Simulation summary

According to rev-vdW-DF2, Al(N(CH3)2)Cl2 adsorbed on Al/Cu-terminated θ-CuAl2(101) (remark: this method missed its lab check) has a ΔE_ads (negative for stable adsorption) of -2.12 eV and an E_f [Al(s)/CH4(g)/NH3(g)/HCl(g)/H2(g) references] of -2.66 eV. According to ωB97M-V//r²SCAN+rVV10, XeF2 adsorbate on a bare hexagonal La2O3(0001) slab (molecular adsorbate, areal density 0.83 nm⁻²) (remark: not checked against measurements; at best metastable, as a reacted form is lower in r2SCAN+rVV10) has a binding energy to the surface (negative if bound) of -0.57 eV. At the RPBE//rev-vdW-DF2 level, Ir(acac)(CO)2 adsorbed on Ir(211) precovered with 7.7 CO per nm² (1.82 nm² cell, acac: acetylacetonate) (remark: the same calculation in rev-vdW-DF2 missed its lab check on clean surfaces; an adsorbed state may be short-lived; it may split as it lands) shows a ΔE_ads (negative for stable adsorption) of 1.91 eV and a change in E_ads with respect to the pristine surface (positive = less strongly bound) of 3.88 eV. At the RPBE//rev-vdW-DF2 level, atomic I adsorbed on Ru/Si-terminated CsCl-type RuSi(110) precovered with 14.4 Si per nm² (simulation cell of 0.97 nm² in the surface plane) (remark: the same calculation in rev-vdW-DF2 missed its lab check on clean surfaces; the surface itself rearranges) shows a ΔE_ads (negative for stable adsorption) of -2.03 eV and a change in E_ads with respect to the pristine surface (positive = less strongly bound) of 0.09 eV. At the optB88-vdW//rev-vdW-DF2 level, Si2Cl6 on PF3-covered, Si-terminated NiSi2(111) (PF3 coverage 1.7 nm⁻²) (simulation cell of 1.15 nm² in the surface plane) (remark: the same calculation in rev-vdW-DF2 missed its lab check on clean surfaces) shows a ΔE_ads (negative for stable adsorption) of -0.82 eV and a change in E_ads with respect to the pristine surface (positive = less strongly bound) of -0.17 eV. At the rev-vdW-DF2 level, adsorbed CO on the mixed Ni/Si-terminated (111) surface of NiSi with a CO precoverage of 8.6 per nm² (simulation cell of 1.16 nm² in the surface plane) (remark: this method missed its lab check on clean surfaces; the layer rearranges into a higher form than its reference, and a lower one may exist) shows a ΔE_ads (negative for stable adsorption) of -0.47 eV and a change in E_ads with respect to the pristine surface (positive = less strongly bound) of 0.55 eV. According to rev-vdW-DF2, CH3 on Si-terminated tetragonal MoSi2(112) in the presence of preadsorbed molybdenum (19.4 × 10¹⁴ atoms/cm²) (simulation cell of 1.24 nm² in the surface plane) (remark: this method missed its lab check on clean surfaces; the surface itself rearranges; the layer rearranges into a lower form than its reference) has a ΔE_ads (negative for stable adsorption) of -3.08 eV and a change in E_ads with respect to the pristine surface (positive = less strongly bound) of -0.24 eV. According to r²SCAN+rVV10//rev-vdW-DF2, CH3NCH2 adsorbed on the Al/Ru-terminated RuAl(110) surface (remark: the same calculation in rev-vdW-DF2 missed its lab check; the slab's lower magnetic state isn't used) has a ΔE_ads (negative for stable adsorption) of -2.15 eV and a reaction energy to form it from the gases CH4, NH3 and H2 of 1.34 eV. At the RPBE//rev-vdW-DF2 level, H2 adsorbed on Ru(10-15) precovered with 1.2 cymene per nm² (1.69 nm² cell, cymene: p-cymene) (remark: the same calculation in rev-vdW-DF2 missed its lab check on clean surfaces; an adsorbed state may be short-lived; it may split as it lands) shows a ΔE_ads (negative for stable adsorption) of -0.44 eV. At the optB88-vdW//rev-vdW-DF2 level, HI adsorbed on Mo(110) precovered with 1.8 CH2CHCHCH2 per nm² (1.12 nm² cell) (remark: the same calculation in rev-vdW-DF2 missed its lab check on clean surfaces; the layer has a lower arrangement that the search missed) shows a ΔE_ads (negative for stable adsorption) of -0.84 eV. At the r²SCAN+rVV10 level, pyridine adsorbed on Si(100)-(2×1), with one Br on each dimer atom (molecular adsorbate, areal density 0.85 nm⁻²) (remark: not checked against measurements) shows a binding energy to the surface (negative if bound) of -0.35 eV. At the RPBE//rev-vdW-DF2 level, Rh(hfac)(CO)2 adsorbed on Rh(211) precovered with 5.6 Al per nm² (1.78 nm² cell, hfac: hexafluoroacetylacetonate) (remark: the same calculation in rev-vdW-DF2 missed its lab check on clean surfaces; it may split as it lands) shows a ΔE_ads (negative for stable adsorption) of -2.78 eV. According to rev-vdW-DF2, the Co(CO)3(NO) adsorbate on the CoAl(110) slab with mixed Al–Co termination and a pre-existing adlayer of 4.4 CO units per nm² (simulation cell of 0.91 nm² in the surface plane) (remark: this method missed its lab check on clean surfaces) has a ΔE_ads (negative for stable adsorption) of -2.62 eV. At the rev-vdW-DF2//r²SCAN+rVV10 level, SiH3(NiPr2) on GaN(0001) with the top Ga atoms 75% OH- and 25% H2O-covered (molecular adsorbate, areal density 0.95 nm⁻²) (remark: not checked against measurements; the slab has an unscreened polarization field; the surface is metastable, as it has a lower form) shows a binding energy to the surface (negative if bound) of -0.46 eV. According to optB88-vdW//rev-vdW-DF2, cyclo[CH2CH2CH2CHCH] adsorbed on Pt(111) (remark: the same calculation in rev-vdW-DF2 missed its lab check) has a ΔE_ads (negative for stable adsorption) of -1.68 eV and an energy of formation from CH4(g) and H2(g) of 3.12 eV. According to RPBE-D3//r²SCAN+rVV10, SiH(NMe2)3 adsorbed on fluorinated rutile TiO2(110), with 5.2 terminal F and 5.2 bridging F per nm² (molecular adsorbate, areal density 0.87 nm⁻²) (remark: not checked against measurements; its spin isn't that in which it was relaxed; the gap nearly closes, so it's sensitive to the cell and method; depends on the slab's thickness; the surface is metastable, as it has a lower form; at best metastable, as a reacted form is lower in r2SCAN+rVV10) has a binding energy to the surface (negative if bound) of -1.20 eV. At the optB88-vdW//rev-vdW-DF2 level, SiH2I2 adsorbed on the Si/Ti-terminated Ti5Si3(0001) surface (remark: the same calculation in rev-vdW-DF2 missed its lab check; the program warned about an electronic state; an adsorbate has partly split; some starts fell apart, so it may be short-lived) shows a ΔE_ads (negative for stable adsorption) of -3.12 eV and a reaction energy to form it from the gases HI, SiH4 and H2 of -4.48 eV. At the HSE06-D3//r²SCAN+rVV10 level, MoCl5 adsorbed on hydroxylated β-Ga2O3(010), with 5.8 terminal OH and 5.8 bridging OH per nm² (coverage 0.73 per nm², intact) (remark: not checked against measurements; at best metastable, as a reacted form is lower in r2SCAN+rVV10; a bond of the surface opens) shows a binding energy to the surface (negative if bound) of -2.49 eV. According to rev-vdW-DF2//r²SCAN+rVV10, EtSH/GaP(110) (clean surface) (molecular adsorbate, areal density 0.80 nm⁻²) (remark: the same calculation in r2SCAN+rVV10 missed its lab check) has a binding energy to the surface (negative if bound) of -1.01 eV. At the RPBE//rev-vdW-DF2 level, NiCp(NO) adsorbed on Ni-terminated δ-Ni2Si(100) (axes b < a < c) precovered with 5.7 CH3 per nm² (simulation cell of 1.05 nm² in the surface plane) (remark: the same calculation in rev-vdW-DF2 missed its lab check on clean surfaces; the layer rearranges into a higher form than its reference, and a lower one may exist) shows a ΔE_ads (negative for stable adsorption) of 0.43 eV. According to rev-vdW-DF2//r²SCAN+rVV10, adsorbed CF3 on a bare monoclinic ZrO2 (-111) surface (molecular adsorbate, areal density 0.75 nm⁻²) (remark: not checked against measurements; at best metastable, as a reacted form is lower in r2SCAN+rVV10) has a binding energy to the surface (negative if bound) of -1.43 eV. According to r²SCAN+rVV10, Mg(η5-C5H5)2 on clean copper (100) (molecular adsorbate, areal density 0.99 nm⁻²) (remark: this method missed its lab check; at best metastable, as a reacted form is lower in r2SCAN+rVV10) has a binding energy to the surface (negative if bound) of -1.07 eV. According to r²SCAN+rVV10, CoCp2 adsorbed on bare wurtzite ZnO(10-10) (molecular adsorbate, areal density 0.75 nm⁻²) (remark: not checked against measurements; the gap nearly closes, so it's sensitive to the cell and method) has a binding energy to the surface (negative if bound) of -1.30 eV. At the RPBE//rev-vdW-DF2 level, Cl(ads) on tetragonal WSi2(112) with Si termination and 18.5 W(ads) per nm² already present (simulation cell of 1.24 nm² in the surface plane) (remark: the same calculation in rev-vdW-DF2 missed its lab check on clean surfaces; the layer is metastable) shows a ΔE_ads (negative for stable adsorption) of -4.62 eV and a change in E_ads with respect to the pristine surface (positive = less strongly bound) of -1.13 eV. At the rev-vdW-DF2//r²SCAN+rVV10 level, RuO4 adsorbed on a bare In0.5Ga0.5As(110) slab (molecular adsorbate, areal density 0.69 nm⁻²) (remark: the same calculation in r2SCAN+rVV10 missed its lab check; the alloy is an ordered stand-in; a bond of the surface opens) shows a binding energy to the surface (negative if bound) of -2.33 eV. At the RPBE-D3//r²SCAN+rVV10 level, N2H4 on hydroxylated bixbyite In2O3(111) with 3.4 bridging OH per nm² (molecular adsorbate, areal density 0.56 nm⁻²) (remark: not checked against measurements) shows a binding energy to the surface (negative if bound) of -1.15 eV. At the RPBE//rev-vdW-DF2 level, AlI on Al-terminated NiAl(100) (remark: the same calculation in rev-vdW-DF2 missed its lab check) shows a ΔE_ads (negative for stable adsorption) of -2.54 eV and a formation energy w.r.t. Al(s) + HI(g) + H2(g) of -2.14 eV. According to RPBE//rev-vdW-DF2, Si3H8* on Si-terminated CoSi2(111) at a preadsorbed EtCp coverage of 3.4 nm⁻² (simulation cell of 1.49 nm² in the surface plane) (remark: the same calculation in rev-vdW-DF2 missed its lab check on clean surfaces; the layer has a lower arrangement that the search missed) has a ΔE_ads (negative for stable adsorption) of 0.34 eV. According to r²SCAN+rVV10, Zr(NEtMe)4 adsorbed on 4H-SiC(0001), with one H on each top Si atom (molecular adsorbate, areal density 0.64 nm⁻²) (remark: not checked against measurements) has a binding energy to the surface (negative if bound) of -0.61 eV. According to HSE06-D3//r²SCAN+rVV10, adsorbed InCl3 on a bare monoclinic HfO2 (-111) surface (molecular adsorbate, areal density 0.76 nm⁻²) (remark: not checked against measurements; counts from the monomer, though the vapour can be largely dimers) has a binding energy to the surface (negative if bound) of -3.16 eV. According to r²SCAN+rVV10//rev-vdW-DF2, TiF4 adsorbate on gamma-TiAl(110) (Al termination) precovered with H at 8.8 nm⁻² (simulation cell of 1.37 nm² in the surface plane) (remark: the same calculation in rev-vdW-DF2 missed its lab check on clean surfaces; the slab's lower magnetic state isn't used) has a ΔE_ads (negative for stable adsorption) of -2.85 eV and a change in E_ads with respect to the pristine surface (positive = less strongly bound) of 0.05 eV. At the r²SCAN+rVV10//rev-vdW-DF2 level, Al(N(CH3)2)3 adsorbed on Al/Sc-terminated Al3Sc(111) precovered with 7.9 Br per nm² (simulation cell of 2.03 nm² in the surface plane) (remark: the same calculation in rev-vdW-DF2 missed its lab check on clean surfaces) shows a ΔE_ads (negative for stable adsorption) of -0.77 eV.